Computed values

ordered Rb₀.₅K₀.₅P₃ [P4/mcc] by DFT (LDA) (remark: doubtful: it includes the strain energy of another functional's geometry) => configurational energy (I422 ordering taken as zero) -2.493 meV per atom